First-principles data

DFT-PBE run on monoclinic GeSi2O6 (C2), biaxially strained by +3% in the (001) plane finished: E_strained − E_unstrained = 4.854 meV atom⁻¹, mean in-plane normal stress in the tension-positive convention = 2.073 GPa
DFT-PBEsol run on kesterite-type copper zinc tin sulphide, +0.5% [001] uniaxial strain finished: E_strained − E_unstrained = 0.064 meV atom⁻¹, uniaxial stress (tension positive) = 0.262 GPa
EAM (force field) run on trigonal CuAg6Co5 (P3m1), biaxially strained by -1.2% in the (10-10) plane finished: E_strained − E_unstrained = 2.619 meV atom⁻¹, mean in-plane normal stress in the tension-positive convention = -2.464 GPa
MACE-MPA-0 (machine-learned potential) run on Ta2VMn (P2/m), +2% biaxial strain in the (001) plane, other dimensions held finished: E_strained − E_unstrained = 16.98 meV atom⁻¹, mean in-plane normal stress in the tension-positive convention = 8.240 GPa
GFN1-xTB (tight binding) run on tetragonal AlInP2 (P-4m2), +1% biaxial strain in (001), no Poisson relaxation finished: E_strained − E_unstrained = 2.250 meV atom⁻¹, mean in-plane normal stress in the tension-positive convention = 1.480 GPa
CHGNet 0.3.0 (machine-learned potential) run on orthorhombic AlGaN2 (Pmc21), -1% [010] uniaxial strain finished: E_strained − E_unstrained = 0.642 meV atom⁻¹, uniaxial stress (tension positive) = -1.761 GPa
SevenNet-l3i5 (machine-learned potential) run on rhombohedral Al4Cd (R-3m), +2% strain along [11-20], no Poisson relaxation finished: E_strained − E_unstrained = 2.146 meV atom⁻¹, uniaxial stress (tension positive) = 1.807 GPa
DFT-PBEsol run on trigonal AlGaInSb3 (P3m1), +1% [1-100] uniaxial strain finished: E_strained − E_unstrained = 0.426 meV atom⁻¹, uniaxial stress (tension positive) = 0.586 GPa